Simulation summary

Within scalar-relativistic r2SCAN, an isolated system of one neutral silver atom and one neutral tin atom (different orbitals for different spins, lowest state found) is found to have a net number of unpaired spins (1.5 Å apart) of 3, a net number of unpaired spins (1.6 Å apart) of 3, a net number of unpaired spins (1.8 Å apart) of 1, a net number of unpaired spins (2 Å apart) of 1, a net number of unpaired spins (2.2 Å apart) of 1 and a net number of unpaired spins (2.4 Å apart) of 1.
Within DFT (r2SCAN), a Zn atom (bonded to 4 O; 3.11 Å from the defect) at an O vacancy holding one H (charge +1; as H on metal; the missing O was bonded to 4 Zn; nearest metals Zn at 1.8 Å, Zn at 1.8 Å, Zn at 2.4 Å, Zn at 2.9 Å and Zn at 3.1 Å) in indium zinc oxide (amorphous, 1 In per 5 Zn) (remark: such values missed their lab check; a learned potential made the glass) is found to have a quadrupole coupling C_Q of ⁶⁷Zn of 12.0 MHz and a field-gradient asymmetry η of 0.75.